- Pm-3m LuPd(100) on I-42d SiO2(100), fit 4: r2SCAN+rVV10 with HSE06 band edges (remark: this method failed a lab check: a barrier's change between two metals on one substrate) Schottky barrier to the conduction band 2.08 eV, Schottky barrier to the valence band 5.75 eV
- Pt(110) (Fm-3m) on a GdTaO4(001) (P2/c) substrate: r2SCAN+rVV10 with HSE06 band edges (remark: this method failed a lab check: a barrier's change between two metals on one substrate; 4f levels left out) Schottky barrier to the conduction band 2.16 eV, Schottky barrier to the valence band 3.44 eV
- NbAs(101) (I4_1md) on an AgCu2PS4(110) (Pmn2_1) substrate: r2SCAN+rVV10 with HSE06 band edges (remark: this method failed a lab check: a barrier's change between two metals on one substrate) Schottky barrier to the conduction band 1.57 eV, Schottky barrier to the valence band 0.927 eV
- NbB2(11-20) (P6/mmm) on a Ca2GeO4(100) (Pnma) substrate: r2SCAN+rVV10 with HSE06 band edges (remark: this method failed a lab check: a barrier's change between two metals on one substrate) Schottky barrier to the conduction band 1.30 eV, Schottky barrier to the valence band 4.15 eV
- Co2MnGe(100) (Fm-3m) on a CaZrO3(010) (Pnma) substrate: r2SCAN+rVV10 with HSE06 band edges (remark: this method failed a lab check: a barrier's change between two metals on one substrate) Schottky barrier to the conduction band 2.14 eV, Schottky barrier to the valence band 3.49 eV
- Ti5Al2C3(0001) (R-3m) on a HfS2(0001) (P-3m1) substrate: r2SCAN+rVV10 with HSE06 band edges (remark: this method failed a lab check: a barrier's change between two metals on one substrate) Schottky barrier to the conduction band 0.242 eV, Schottky barrier to the valence band 1.60 eV
- Fm-3m Ir(111) on R-3c GaBO3(10-14): r2SCAN+rVV10 with HSE06 band edges (remark: this method failed a lab check: a barrier's change between two metals on one substrate) Schottky barrier to the conduction band 2.39 eV, Schottky barrier to the valence band 3.92 eV
- Cu2SnTe3(010) (Imm2) on a CaSO4(100) (Cmcm) substrate: r2SCAN+rVV10 with HSE06 band edges (remark: this method failed a lab check: a barrier's change between two metals on one substrate) Schottky barrier to the conduction band 3.95 eV, Schottky barrier to the valence band 4.27 eV